First-principles data

fcc Cu Σ7(321)[-111] symmetric tilt GB with H solute, solute concentration per unit boundary area: 1.05 nm⁻²
functional: r2SCAN
remark: this method missed its lab check
segregation energy at the most favorable segregation site, referenced to the lowest-energy bulk Cu site (negative means segregation is favorable): -0.16 eV